Computed values

We ran DFT (PBEsol) on the Ru-Ni-Co compound Ru₅Ni₆Co (Immm) and found that its D(E) averaged from about 0.4 eV below to about 0.4 eV above EF is 1.470 states/eV per atom, its spin polarisation in the vicinity of the Fermi level is -5.19 % and its maximum site-projected spin moment is 1.389 μB.

We ran HSE06 hybrid DFT on Te_Ag in 3R-AgInO₂ (dopant: Te, 25%) (remark: doubtful: the cells may be in different spin or electronic states, so their differences needn't come from the stated change) and found that its theoretical widest band gap in the vicinity of the Fermi level is 0.911 eV and its theoretical ε(lowest unoccupied) − ε(highest occupied) is 0.000 eV. Measurements on undoped AgInO2 (α, delafossite, R-3m) find a band gap of 1.92 eV.